DFT results

Formula & Symmetry & System & Method & Remark & Result & measured \\
\hline
Se & C222$_{1}$, No. 20 & electrons & HSE06+SOC & - & thermoelectric power at 300 K and a carrier density of 1e+18 cm⁻³ -553 μV K⁻¹; thermoelectric power at 300 K and a carrier density of 1e+19 cm⁻³ -358 μV K⁻¹; thermoelectric power at 300 K and a carrier density of 1e+20 cm⁻³ -191 μV K⁻¹; thermoelectric power at 300 K and a carrier density of 1e+21 cm⁻³ -85 μV K⁻¹ & - \\
HIOSr & Pnma, No. 62 & - & DFT (r2SCAN) & - & NN O–H separation 0.96 Å; NN Sr–O separation 2.46 Å; NN H–I separation 3.05 Å & - \\
AlAsTe & Pca2$_{1}$, No. 29 & at 600 K & DFT (r2SCAN) & - & lattice thermal conductivity κ$_{L}$ 2.6 W/m-K; lattice contribution to thermal conductivity in the isotopically pure limit 2.6 W/m-K; lattice contribution to the thermal conductivity with 100 nm grains 2.1 W/m-K; thermal diffusivity α (lattice only) 1.5 mm²/s; isochoric volumetric heat capacity 1.76 MJ/(m³ K); heat-capacity-weighted anharmonic linewidth (% of frequency) 3.2 & - \\
lanthanum yttrium oxide LaYO$_{3}$ & C2, No. 5 & - & DFT (r2SCAN) & signs depend on the cell's orientation & piezoelectric strain tensor component d$_{14}$ 0.6 pC/N; piezoelectric strain tensor component d$_{16}$ -2.1 pC/N; piezoelectric strain tensor component d$_{21}$ -0.5 pC/N; piezoelectric strain tensor component d$_{22}$ -0.6 pC/N; piezoelectric strain tensor component d$_{23}$ 0.1 pC/N; piezoelectric strain tensor component d$_{25}$ 0.6 pC/N & - \\
strontium tungsten nitride Sr$_{2}$WN$_{3}$ & P-1, No. 2 & - & HSE06+SOC & - & relaxation-time-normalized electrical conductivity of the undoped crystal at 900 K 0.00037 ×10¹⁸ per Ω m s & - \\
3C-GaP & - & holes & r2SCAN+SOC & - & largest ratio of power factor to scattering time at 300 K 15 ×10¹⁰ W/(m K² s); largest ratio of power factor to scattering time at 600 K 43 ×10¹⁰ W/(m K² s); largest ratio of power factor to scattering time at 900 K 77 ×10¹⁰ W/(m K² s) & - \\
Ac$_{2}$ClI$_{2}$N & Ibam, No. 72 & at 300 K & r2SCAN+rVV10 & - & lattice thermal conductivity κ$_{L}$ 1.5 W/m-K; lattice contribution to thermal conductivity in the isotopically pure limit 1.6 W/m-K; lattice contribution to the thermal conductivity with 100 nm grains 1.3 W/m-K; thermal diffusivity α (lattice only) 1.2 mm²/s; isochoric volumetric heat capacity 1.27 MJ/(m³ K); heat-capacity-weighted anharmonic linewidth (% of frequency) 2.0 & - \\
HgTe & P3221 & - & r2SCAN+rVV10 and r2SCAN & signs depend on the cell's orientation & piezoelectric matrix element e$_{11}$ (stress-charge form) 0.42 C m⁻²; piezoelectric matrix element e$_{14}$ (stress-charge form) -0.78 C m⁻² & - \\
NiO$_{10}$Ta$_{2}$Te$_{2}$ & P-1, No. 2 & - & hybrid DFT (HSE06) & - & ε$_{∞}$ 4.59; refractive index (RI) 2.14; n$_{max}$ − n$_{min}$ 0.197; below-gap reflectance 0.132; electronic contribution to the polarizability 24.5 Å³ per formula unit & - \\
Li$_{4}$P$_{2}$S$_{6}$ & P-3m1, No. 164 & holes & HSE06+SOC & - & thermoelectric power at 900 K and a carrier density of 1e+18 cm⁻³ 673 μV K⁻¹; thermoelectric power at 900 K and a carrier density of 1e+19 cm⁻³ 475 μV K⁻¹; thermoelectric power at 900 K and a carrier density of 1e+20 cm⁻³ 280 μV K⁻¹; thermoelectric power at 900 K and a carrier density of 1e+21 cm⁻³ 106 μV K⁻¹ & - \\
lanthanum gallium selenide La$_{5}$GaSe$_{8}$ & I-4, No. 82 & - & r2SCAN+rVV10 and r2SCAN & - & elastic modulus c$_{16}$ 3.9 GPa & - \\
S$_{2}$Sb$_{2}$Se & R-3m, No. 166 & electrons & HSE06+SOC & - & thermoelectric power at 600 K and a carrier density of 1e+18 cm⁻³ -458 μV K⁻¹; thermoelectric power at 600 K and a carrier density of 1e+19 cm⁻³ -265 μV K⁻¹; thermoelectric power at 600 K and a carrier density of 1e+20 cm⁻³ -95 μV K⁻¹ & - \\
copper zinc aluminum telluride CuZn$_{2}$AlTe$_{4}$ & I-42m, No. 121 & - & r2SCAN+rVV10 & - & maximum phonon wavenumber 321 cm-1; highest zone-centre LO frequency 321 cm-1; ⟨ω$_{ph}$⟩ 145 cm-1; T$_{D}$ derived from the average phonon frequency 278 K; largest phonon band gap 97 cm-1; phonon zero-point energy E$_{ZP}$ 26.9 meV/atom & - \\
L12 Pd$_{3}$V & - & - & DFT (r2SCAN) & - & vibrational free energy F$_{vib}$ at T = 50 K 27 meV/atom; vibrational free energy F$_{vib}$ at T = 100 K 24 meV/atom; vibrational free energy F$_{vib}$ at T = 200 K 4 meV/atom; vibrational free energy F$_{vib}$ at T = 298 K -27 meV/atom; vibrational free energy F$_{vib}$ at T = 600 K -166 meV/atom; vibrational free energy F$_{vib}$ at T = 1000 K -410 meV/atom & - \\
ZnBeTe2 & I-42d & at 600 K & r2SCAN+rVV10 & - & phonon frequency below which 50% of the heat is carried 38 cm-1; phonon frequency below which 90% of the heat is carried 99 cm-1 & - \\
15R-SiC & R3m & - & DFT (r2SCAN) & - & pressure shift rate of the highest-frequency vibrational mode 4.4 cm-1/GPa; −d ln ω$_{max}$/d ln V 1.07; minimum mode Grüneisen parameter γ$_{min}$ (ω ≥ 50 cm-1) -0.02; bulk modulus (K) 228 GPa & bulk modulus = 224 GPa (15R, XRD) \\